First-principles data

formula	system	functional	remark	stable charge across the gap of amorphous InGaZnO4 [e]
Sn replacing Ga near the amorphous SiO$_{2}$/amorphous InGaZnO$_{4}$ interface (structural model 2)	at a depth of 6.3 Å in amorphous InGaZnO$_{4}$ from interface 1	HSE	one site in one model; shallow levels aren't counted	1